Computed values

palladium aluminum germanide (Pd₇AlGe₂) (I4/mmm, no. 139) was studied in r²SCAN, where its average DOS within approximately ±0.4 eV of the Fermi level equals 0.289 states/eV per atom.
Au substituting for Ag in Zr5AgSn3 (P63/mcm) (1 in 4) was studied in r²SCAN, where its average DOS within approximately ±0.4 eV of the Fermi level equals 0.693 states/eV per atom.
The neutral point defect V_Co in lanthanum cobalt copper carbide (La₂CoCuC) (P4/mmm, no. 123) (30-atom cell) was studied in r²SCAN, where its average DOS within approximately ±0.4 eV of the Fermi level equals 0.637 states/eV per atom.
Within HSE06, intermetallic Au₅Cu₇ (C2/m, no. 12) is found to have an average DOS within approximately ±0.4 eV of the Fermi level of 0.210 states/eV per atom.
The point defect Ni_Pt in intermetallic YPt₂Pd (P4/mmm, no. 123) (1 in 16) was studied in r2SCAN+rVV10, where its average DOS within approximately ±0.4 eV of the Fermi level equals 0.672 states/eV per atom.
Within r²SCAN, the point defect Ag_Ni in Ti₂MnIr₂NiAl₂ (P4̄m2, no. 115) (1 in 4) is found to have an average DOS within approximately ±0.4 eV of the Fermi level of 0.368 states/eV per atom.
Within HISS, a neutral Ir vacancy (11-fold site) in Mg2Ta2Ir3 (R-3m) (28-atom cell) is found to have an average DOS within approximately ±0.4 eV of the Fermi level of 0.241 states/eV per atom.
lanthanum indium oxide (La₄In₂O) (I4/mmm, no. 139) was studied in HISS, where its average DOS within approximately ±0.4 eV of the Fermi level equals 0.521 states/eV per atom.
Within TPSS, the neutral point defect V_Au in intermetallic Ta₃Nb₂Au (P4/mmm, no. 123) (24-atom cell) is found to have an average DOS within approximately ±0.4 eV of the Fermi level of 1.003 states/eV per atom.
Within HSEsol, the point defect Ni_Co in indium cobalt antimonide (InCoSb) (F4̄3m, no. 216) (1 in 8) is found to have an average DOS within approximately ±0.4 eV of the Fermi level of 0.397 states/eV per atom.
Within vdW-DF-cx, intermetallic RuNiCu₈Al₂ (P3m1, no. 156) is found to have an average DOS within approximately ±0.4 eV of the Fermi level of 0.562 states/eV per atom.
vanadium phosphide (V₃P) (Pm3̄n, no. 223) was studied in GGA-PBEsol, where its average DOS within approximately ±0.4 eV of the Fermi level equals 0.800 states/eV per atom.
The point defect Al_Ga in MAX-phase Ti₂GaN (1 in 8) was studied in r²SCAN, where its average DOS within approximately ±0.4 eV of the Fermi level equals 0.415 states/eV per atom.
The neutral point defect V_Pt (next to 8 Mg and 4 Pt) in intermetallic Mg₂ZrPt₃ (P4/mmm, no. 123) (24-atom cell) was studied in r²SCAN, where its average DOS within approximately ±0.4 eV of the Fermi level equals 0.486 states/eV per atom.
Ni3Sn-type Ni₃In was studied in LDA, where its average DOS within approximately ±0.4 eV of the Fermi level equals 1.254 states/eV per atom, its spin polarisation near the Fermi level equals -12.16 % and its highest spin moment of any atom equals 0.123 μ_B.
intermetallic MgAgBi (P4/nmm, no. 129) was studied in HSE06, where its average DOS within approximately ±0.4 eV of the Fermi level equals 0.165 states/eV per atom.
Within HISS, Ca2Rh3P (R-3m) is found to have an average DOS within approximately ±0.4 eV of the Fermi level of 0.330 states/eV per atom.
The point defect Ge_S in 2H-NbS₂ (1 in 16) was studied in rev-vdW-DF2, where its average DOS within approximately ±0.4 eV of the Fermi level equals 0.563 states/eV per atom.
Within LDA, barium copper chromium arsenide (BaCuCrAs₂) (I4̄m2, no. 119) is found to have an average DOS within approximately ±0.4 eV of the Fermi level of 0.466 states/eV per atom, a spin polarisation near the Fermi level of 81.16 % and a highest spin moment of any atom of 3.095 μ_B.
InGaNAs (Cm) was studied in GGA-PBEsol, where its average DOS within approximately ±0.4 eV of the Fermi level equals 0.149 states/eV per atom.
The point defect Al_Hg in cesium mercury fluoride (Cs₂HgF₅) (P4/mmm, no. 123) (1 in 4) was studied in r²SCAN, where its average DOS within approximately ±0.4 eV of the Fermi level equals 0.316 states/eV per atom.
intermetallic Ni₃Al₃Ga (R3̄m, no. 166) was studied in LDA (VWN), where its average DOS within approximately ±0.4 eV of the Fermi level equals 0.438 states/eV per atom.
Within HSE06, the point defect In_Au in fcc Au (1 in 27) (remark: doubtful) is found to have an average DOS within approximately ±0.4 eV of the Fermi level of 0.293 states/eV per atom.
Within GGA-PBEsol, YGeBi (Cmcm) (remark: doubtful) is found to have an average DOS within approximately ±0.4 eV of the Fermi level of 0.366 states/eV per atom.